Calculated properties

yttrium monoaluminate perovskite
functional: r2SCAN meta-GGA
heat of formation: -3.65 eV/atom
experimental value: formation enthalpy = -1813.4 kJ/mol (perovskite, 298 K)

Hf2SnS2Se4 (P3m1), (0001) biaxial strain, ε∥ = +3%, ε⊥ = 0
functional: rVV10
calculated bandgap energy: 0.45 eV

BaSr3Mg2As4 (Cm), uniaxial [001] strain of +1.5%, laterally clamped
functional: r2SCAN meta-GGA
lowest zone-centre optic mode frequency (negative when imaginary): 67.28 cm⁻¹
mean high-frequency relative permittivity: 7.610
zero-frequency electronic refractive index (directional average): 2.759

Hf3ZrO8 (P-4m2), -1.5% (100) biaxial strain
functional: PET-MAD-S 1.6+D3(BJ) (machine-learned potential)
volume: 10.9 A^3/atom

LaLu3S4F4 (Imm2)
functional: r2SCAN meta-GGA
low-frequency dielectric constant: 26.6

wurtzite ZnS (P63mc), at 2 GPa
functional: GGA-PBEsol
calculated minimum direct band gap: 2.262 eV
experimental value: ZnS (2H, P63mc) at ambient pressure: band gap = 3.91 eV (2 K, gap at Gamma)

Cd2Be2SeTe3 (P3m1)
functional: PET-OMat-S (machine-learned potential)
remark: without LO-TO splitting
highest phonon wavenumber at q = 0 (without LO–TO splitting): 471 cm⁻¹

Cu3Al5 (Cmm2)
functional: WC
remark: doubtful
D(E) averaged from about 0.2 eV below to about 0.2 eV above EF: 0.318 states/eV per atom